First-principles data

When In₂AlCu₂Ni₂ (Amm2, no. 38) is calculated with r²SCAN+rVV10 (remark: doubtful: it includes the strain energy of another functional's geometry), the energy of mixing from Ni2Cu2Al3 and Ni2Cu2In3 in the I4mm structure is 44.03 meV/atom.